Meep, on r2SCAN gives Tm2Hg (space group Pnma) a wire-grid extinction ratio at 365 nm of 25.2 dB and a wire-grid transmittance at 365 nm of 65 %. Meep, on r2SCAN+U with the gap of HSE06 gives V₁₆Bi₃O₃₂ (space group P1) a wire-grid extinction ratio at 365 nm of 6.3 dB and a wire-grid transmittance at 365 nm of 78 %. Meep, on r2SCAN gives PtNi₄La (space group Cmmm) a wire-grid extinction ratio at 365 nm of 26.1 dB and a wire-grid transmittance at 365 nm of 66 %. Meep, on r2SCAN gives Al₂MnSi (space group P6₃/mmc) a wire-grid extinction ratio at 365 nm of 48.7 dB and a wire-grid transmittance at 365 nm of 54 %.